Calculated properties

## H2O impurity (one molecule, intact or as two OH) in underdense amorphous InGaZnO4 (5.53 g/cm³), at a site beside a void where it rests at charge 0 as two hydroxyls, with O bonded to Ga at 1.97 Å, In at 2.15 Å, and O bonded to Ga at 1.93 Å, In at 2.16 Å, Fermi level at the conduction band minimum, against water vapour
DD-PBE0 results
remark: a learned potential made the glass; not checked against measurements, and a related check on crystals missed; without dispersion; one site in one model
formation energy (charge 0): -0.68 eV

## adsorbed CH2C(O)CHC(CH2)O on Ru(10-11)
optB88-vdW//rev-vdW-DF2 results
remark: the same calculation in rev-vdW-DF2 missed its lab check
formation energy (against CH4(g), H2O(g) and H2(g)): 3.22 eV

## surface vacancy in fcc Ir(311), ideal cut
RPBE results
remark: not checked against measurements
formation energy (against the bulk): 0.53 eV

## interstitial Cl in amorphous In-Ga-Zn-O with an In:Ga:Zn atomic ratio of 4:2:3, mean over sites, Fermi level at the conduction band minimum, against ½Cl2
DD-PBE0 results
remark: a learned potential made the glass; not checked against measurements
formation energy (charge -1): -1.09 eV

## CHCCC adspecies on the Al termination of CuAl2(001) (theta phase)
optB88-vdW//rev-vdW-DF2 results
remark: the same calculation in rev-vdW-DF2 missed its lab check
formation energy (against CH4(g) and H2(g)): 5.94 eV

## adsorbed CHCHO on Mo(110)
r²SCAN+rVV10//rev-vdW-DF2 results
remark: the same calculation in rev-vdW-DF2 missed its lab check
formation energy (against CH4(g), H2O(g) and H2(g)): 1.09 eV

## TaNI4 adsorbed on the N-terminated (10-11) surface of ε-TaN
r²SCAN+rVV10//rev-vdW-DF2 results
remark: the same calculation in rev-vdW-DF2 missed its lab check
formation energy (against Ta(s), HI(g), NH3(g) and H2(g)): -9.54 eV

## Ni(PF3)2 adsorbate on the Al/Ni-terminated NiAl(110) facet
optB88-vdW//rev-vdW-DF2 results
remark: the same calculation in rev-vdW-DF2 missed its lab check
formation energy (against Ni(s), HF(g), PH3(g) and H2(g)): -4.95 eV

## cyclo[SiSiSi] adsorbed on Rh(211)
optB88-vdW//rev-vdW-DF2 results
remark: the same calculation in rev-vdW-DF2 missed its lab check; an adsorbate's atoms are at most weakly bonded to each other; some starts fell apart, so it may be short-lived
formation energy (against SiH4(g) and H2(g)): -3.00 eV

## CH3CH2CHC adsorbed on Al/Ir-terminated IrAl(110)
rev-vdW-DF2 results
remark: this method missed its lab check
formation energy (against CH4(g) and H2(g)): 3.24 eV

## SiH2CH3 adsorbed on Ni-terminated δ-Ni2Si(100) (axes b < a < c)
r²SCAN+rVV10//rev-vdW-DF2 results
remark: the same calculation in rev-vdW-DF2 missed its lab check
formation energy (against CH4(g), SiH4(g) and H2(g)): -2.05 eV

## interstitial O2 in a-In2O3, mean over sites beside voids, Fermi level at the conduction band minimum, against O2 gas
HSE results
remark: a learned potential made the glass; not checked against measurements, and a related check on crystals missed; without dispersion
formation energy (charge 0): 1.22 eV
formation energy (charge -1): 0.86 eV
formation energy (charge -2): 0.76 eV

## V_O defect in amorphous In-Ga-Zn oxide, In/Ga/Zn = 3/1/1, mean over 3 sites with 2 In + 1 Ga + 1 Zn around the O site, Fermi level at the conduction band minimum, against ½O2
HSE results
remark: a learned potential made the glass; not checked against measurements; some of its traps are shallow in r2SCAN, and may ionise in a larger cell
formation energy (charge 0): 3.57 eV

## Co(tmeda) adsorbed on Co/Si-terminated CoSi2(110), tmeda: tetramethylethylenediamine
rev-vdW-DF2 results
remark: this method missed its lab check
formation energy (against Co(s), CH4(g), NH3(g) and H2(g)): 3.63 eV

## cyclo[CH(Si)CHCHCHCH] ring on Si-terminated MoSi2(112) (tetragonal phase)
rev-vdW-DF2 results
remark: this method missed its lab check
formation energy (against SiH4(g), CH4(g) and H2(g)): 4.81 eV

## Ti(NH)Cl adsorbate on the N/Ti-terminated TiN(100) facet
RPBE//rev-vdW-DF2 results
remark: the same calculation in rev-vdW-DF2 missed its lab check
formation energy (against Ti(s), HCl(g), NH3(g) and H2(g)): -1.56 eV

## O/NiSi(111) (Ni/Si termination, Si precoverage 13.0 nm⁻²), 1.16 nm² cell
optB88-vdW//rev-vdW-DF2 results
remark: the same calculation in rev-vdW-DF2 missed its lab check on clean surfaces
formation energy (against H2O(g) and H2(g)): -1.51 eV
change in adsorption energy from the clean surface (positive if weaker): -0.11 eV

## TiCpCl2 adsorbed on Si-terminated C49-TiSi2(021) (axes a < c < b)
r²SCAN+rVV10//rev-vdW-DF2 results
remark: the same calculation in rev-vdW-DF2 missed its lab check; the surface itself rearranges
formation energy (against Ti(s), CH4(g), HCl(g) and H2(g)): 0.57 eV

## adsorbed CH3C(CH3)NC(CH3)NC(CH2)CH2 on Cu(111)
r²SCAN+rVV10//rev-vdW-DF2 results
remark: the same calculation in rev-vdW-DF2 missed its lab check
formation energy (against CH4(g), NH3(g) and H2(g)): 9.09 eV

## CH3C adsorbate on the Al/Sc-terminated Al3Sc(111) facet
r²SCAN+rVV10//rev-vdW-DF2 results
remark: the same calculation in rev-vdW-DF2 missed its lab check
formation energy (against CH4(g) and H2(g)): 2.21 eV